[transition-state theory on r2SCAN+rVV10] a-MoO3 with 4.1 OH/nm² (Mo native oxide model), reaction O-H* + HfCpCl3 → O-Hf(C5H5)Cl2* + HCl (HfCpCl3 = trichloro(cyclopentadienyl)hafnium), 1.46 nm² cell, gas at 10 Pa (remark: this method missed its lab check on sticking probabilities; one patch of a glass that a learned potential made): log10 of the net rate per site in s⁻¹, ignoring competing reactions (150 °C) = 1.7, log10 of the net rate per site in s⁻¹, ignoring competing reactions (250 °C) = 1.6, log10 of the net rate per site in s⁻¹, ignoring competing reactions (350 °C) = 1.5, log10 of the net rate per site in s⁻¹, ignoring competing reactions (450 °C) = 1.3
[r2SCAN+rVV10] a free-standing (010) film of 8 cation layers cut from polar orthorhombic (Pca21) HfO2, polar axis c, with 2 H2O taken up on each face per 26 Å² cell (remark: this method missed its lab check): surface energy (mean of both faces, relative to the crystal and free H2O at 0 K) = -0.14 J/m2, energy change from the bare film (per H2O taken up, negative if favorable) = -2.028 eV
[ωB97M-V//ωB97X-D3(BJ)] gaseous NbMe3⁻, anion of: trimethylniobium: ground-state spin multiplicity = 4
[ωB97X-D3(BJ)] gaseous GaMe(NHtBu)⁺, singlet, cation of: (tert-butylamido)(methyl)gallium: zero-point energy = 4.764 eV
[optB88-vdW//rev-vdW-DF2] elementary step HCpEt* → CpEt* + H* on the (0001) surface of cobalt, EtCpH: 1-ethylcyclopentadiene (remark: the same calculation in rev-vdW-DF2 missed its lab check): activation barrier from the adsorbed reactant = 0.35 eV, energy of the transition state relative to the gas-phase reactant = -1.31 eV
[rev-vdW-DF2] Ti(C2H5)(CH3)Cl2* -> Ti(C2H4)(CH3)Cl2* + H* on γ-TiAl(110) with Al termination (remark: this method puts whole depositions too far uphill): reaction energy (each species adsorbed separately) = 0.07 eV
[r2SCAN+rVV10//rev-vdW-DF2] NH2N(a) → NHN(a) + H(a) on the Rh(111) facet (remark: the same calculation in rev-vdW-DF2 missed its lab check; the slab's lower magnetic state isn't used): activation barrier from the adsorbed reactant = 1.23 eV
[HSE06 + Boltzmann transport with a constant mean free path] TaSe3 (P2_1/m, No. 11), r2SCAN structure, axes b < a < c (remark: not checked against measurements; without dispersion, so weakly bound layers or chains may lie too far apart; its Fermi surface is small, so slight doping could change this greatly): transverse orbital magnetoresistance Δρ/ρ (averaged over three axes, with field times mean free path at 100 T nm) = 3.8 %, transverse orbital magnetoresistance Δρ/ρ (averaged over three axes, with field times mean free path at 1000 T nm) = 150 %, longitudinal orbital magnetoresistance Δρ/ρ (averaged over three axes, with field times mean free path at 100 T nm) = 0.66 %, longitudinal orbital magnetoresistance Δρ/ρ (averaged over three axes, with field times mean free path at 1000 T nm) = 8.7 %
[r²SCAN] Au (Fm-3m, No. 225), Rh on a lattice site: relaxation volume (216-site supercell) = -4.3 Å³, distance from the defect atom to the nearest Au atom = 2.88 Å, Bader charge of the Rh defect atom = 0.14 e
[ωB97X-D3(BJ)] gaseous GaH(OH), name: hydrido(hydroxo)gallium: harmonic wavenumber (mode 1 of 6 in ascending order) = 433 cm-1, harmonic wavenumber (mode 2 of 6 in ascending order) = 526 cm-1, harmonic wavenumber (mode 3 of 6 in ascending order) = 674 cm-1, harmonic wavenumber (mode 4 of 6 in ascending order) = 798 cm-1, harmonic wavenumber (mode 5 of 6 in ascending order) = 1822 cm-1, harmonic wavenumber (mode 6 of 6 in ascending order) = 3912 cm-1
[PBE0-D3(BJ)] gas-phase reaction W(OiPr)6 → WH(OiPr)5 + Me2CO (remark: not checked against measurements): activation enthalpy at 298 K (one step) = 213.2 kJ/mol, activation entropy at 298 K and 1 bar (one step) = 7 J/(mol K)
[HSE] 4H-SiC (P63mc), Sr on Si's site, on the 2a site with 4 C neighbours at a mean 1.88 Å: highest stable charge = 2 e, lowest stable charge = -2 e